{"compound": "BiScO3", "space_group": "No. 62", "system": "(100)-oriented surface, thickness t = 5.8 Å", "method": "r²SCAN", "electron affinity (EA) [eV]": 2.78}
{"compound": "CuRbO2", "space_group": "No. 15", "system": "(100)-oriented surface, thickness t = 12.7 Å", "method": "PBEsol", "electron affinity (EA) [eV]": 3.94}
{"compound": "InGaBP3", "space_group": "Cm", "system": "(010) surface, 9.1 Å film", "method": "HSE06", "electron affinity (EA) [eV]": 4.05}
{"compound": "GaAgScLa", "space_group": "No. 216", "system": "(110)-oriented surface, thickness t = 5.1 Å", "method": "HISS", "electron affinity (EA) [eV]": 2.71}
{"compound": "ordered PbS0.6Te0.4", "space_group": "No. 166", "system": "(010)-oriented surface, thickness t = 4.3 Å", "method": "r²SCAN", "electron affinity (EA) [eV]": 3.14}
{"compound": "CuGe3As4", "space_group": "No. 31", "system": "(110)-oriented surface, thickness t = 10.4 Å", "method": "r²SCAN+D3(BJ)-ATM", "electron affinity (EA) [eV]": 4.60}
{"compound": "Ga2IrO6", "system": "slab cut parallel to the (010) plane, around 10 Å in thickness, indices relative to the ordered structure's axes, outermost O exchanged for S", "method": "HSE06", "remark": "doubtful", "electron affinity (EA) [eV]": 6.26}
{"compound": "HfTiSSe3", "space_group": "Pm", "system": "sheet, 2 layers", "method": "r²SCAN+D3(BJ)", "electron affinity (EA) [eV]": 5.50}
{"compound": "Ca3SiO4Br2", "space_group": "P-1", "system": "(010) surface, 14.6 Å film", "method": "r²SCAN+rVV10", "electron affinity (EA) [eV]": 1.62}
{"compound": "MgZrO3", "space_group": "R-3", "system": "(10-11) surface, 8.8 Å film", "method": "HISS", "electron affinity (EA) [eV]": 1.95}
{"compound": "rubidium hydrosulfide", "space_group": "No. 160", "system": "(11-20)-oriented surface, thickness t = 12.9 Å", "method": "optB86b-vdW", "electron affinity (EA) [eV]": 2.01}
{"compound": "cesium hexafluoroplatinate(IV)", "space_group": "No. 164", "system": "(11-20)-oriented surface, thickness t = 6.2 Å", "method": "HSE06", "electron affinity (EA) [eV]": 2.33}
{"compound": "CdGeBr4", "space_group": "No. 12", "system": "isolated sheet, 1-layer slab", "method": "N12", "electron affinity (EA) [eV]": 3.55}
{"compound": "B2CS", "space_group": "No. 122", "system": "(110)-oriented surface, thickness t = 7.3 Å", "method": "r²SCAN", "electron affinity (EA) [eV]": 4.24}
{"compound": "ordered Zr0.5Ti0.5O2", "space_group": "No. 109", "system": "(110)-oriented surface, thickness t = 7.1 Å", "method": "HSE06", "electron affinity (EA) [eV]": 4.22}
{"compound": "double perovskite RuNiLa2O6", "system": "(010)-oriented surface, thickness t = 5.6 Å", "method": "r²SCAN+rVV10", "electron affinity (EA) [eV]": 3.97}
{"compound": "InGaSe3", "space_group": "Cmc21", "system": "sheet, 1 layer", "method": "N12", "electron affinity (EA) [eV]": 4.51}
{"compound": "MgRb2Cl2Br2", "space_group": "No. 139", "system": "(001)-oriented surface, thickness t = 8.4 Å", "method": "PBEsol", "electron affinity (EA) [eV]": 1.58}
{"compound": "CdBe4Te5", "space_group": "No. 119", "system": "(100)-oriented surface, thickness t = 6.1 Å", "method": "PBEsol", "electron affinity (EA) [eV]": 4.33}
{"compound": "Cu2GeS3", "space_group": "Cmc21", "system": "(110) surface, 11.1 Å film", "method": "LDA", "electron affinity (EA) [eV]": 4.58}
{"compound": "Fe5O8", "space_group": "C2/m", "system": "(100) surface, 9.5 Å film", "method": "HSE06", "remark": "doubtful: this k-mesh is coarse for a metal", "electron affinity (EA) [eV]": 3.99}
{"compound": "Al2InB2As5", "space_group": "No. 8", "system": "(010)-oriented surface, thickness t = 3.8 Å", "method": "r²SCAN", "electron affinity (EA) [eV]": 3.96}
{"compound": "ThK4O4", "space_group": "No. 12", "system": "(010)-oriented surface, thickness t = 5.6 Å", "method": "HSEsol+SOC", "electron affinity (EA) [eV]": 1.36}
{"compound": "Zn2CdS3", "space_group": "No. 9", "system": "(010)-oriented surface, thickness t = 5.9 Å", "method": "HSE06", "electron affinity (EA) [eV]": 3.29}
{"compound": "SnPb3Se4", "space_group": "No. 123", "system": "(110)-oriented surface, thickness t = 15.1 Å", "method": "PBEsol", "electron affinity (EA) [eV]": 3.91}
{"compound": "lead polonide", "space_group": "No. 225", "system": "(110)-oriented surface, thickness t = 13.9 Å", "method": "TASK", "electron affinity (EA) [eV]": 3.40}
{"compound": "IrTaO4", "space_group": "No. 12", "system": "(100)-oriented surface, thickness t = 11.9 Å", "method": "HSE06", "electron affinity (EA) [eV]": 4.74}
{"compound": "SiBiTe3", "space_group": "No. 148", "system": "isolated sheet, layer count 2", "method": "rVV10", "electron affinity (EA) [eV]": 4.30}
{"compound": "CaPb2O2Cl2", "system": "neutral Cl vacancy in a sheet, 35-atom cell", "method": "HISS", "remark": "doubtful", "electron affinity (EA) [eV]": 2.98}
{"compound": "silver chloride", "system": "slab cut parallel to the (001) plane, ~8 Å thick", "method": "HSE06", "electron affinity (EA) [eV]": 3.72}
{"compound": "BiK2Rb", "space_group": "No. 187", "system": "(11-20)-oriented surface, thickness t = 12.4 Å", "method": "HSE06", "electron affinity (EA) [eV]": 2.21}
{"compound": "IrTiGe", "space_group": "No. 62", "system": "(010)-oriented surface, thickness t = 7.9 Å", "method": "r²SCAN+rVV10", "electron affinity (EA) [eV]": 4.54}